HSE gives a 2D form of ZrVTe4 a max. atomic spin moment ms of 1.943 Bohr magnetons. r²SCAN predicts that a Ge_C center (site 3 of 3) in triclinic Sn3Si4C3 in P1 (site fraction 1/9) has an energy of substitution of -0.33 eV. SevenNet-l3i5 (machine-learned potential) predicts that cubic NiSn2 in Fm-3m has a cell volume per atom of 20.9 Å³/atom. HISS gives the (100) surface of SrS3 in Aea2 (10.1 Å film) an IP of 5.43 eV. HSE predicts that the tetragonal TiNb2 (100) surface in I4/mmm (film thickness 11.4 Å) has a density of states within about 0.2 eV of the Fermi energy of 0.960 states/eV per atom. r²SCAN gives the trigonal Ta2Nb (10-10) surface in P-3m1 (film thickness 4.0 Å) a surface energy of 2.85 J/m2. HSE12s predicts that orthorhombic Ac4CoCl5 in Immm has a computed energy band gap of 0.00 eV. GGA-PBEsol gives a V_Se⁰ center in orthorhombic ordered Mg0.25Cd0.75Se0.25Te0.75 in Amm2 (32-atom cell, chemical potentials of the pure elements) an E_form of 2.75 eV. vdW-DF3-opt1 gives the (010) surface of W7Ag in Cmmm (11.1 Å film) a density of states within about 0.2 eV of the Fermi energy of 0.734 states/eV per atom. GGA-PBEsol gives the monoclinic Ge5Si (100) surface in P21/m (hydrogen-terminated film, 13.8 Å thick) a surface formation energy with respect to the bulk and H2 molecules of 0.441 J/m2. HSE gives hexagonal Sr7Au3 in P63mc a density of states within about 0.4 eV of the Fermi energy of 0.652 states/eV per atom. r²SCAN gives an Al_Ga⁰ center (site 4 of 5) in monoclinic Ga5AlSb6 in Pm (simulation box of 24 atoms) a mean radial displacement of the defect's first coordination shell (positive outward) of 0.009 angstrom and a largest displacement of a host atom of 0.011 angstrom.